Simulation summary

When intermetallic BaSrMg (F-43m, #216) (at the lattice parameters of BaSrIn) is calculated with DFT-PBEsol (remark: doubtful: two programs disagree under PBEsol), the ρ(300 K) is 83.8 μΩ cm.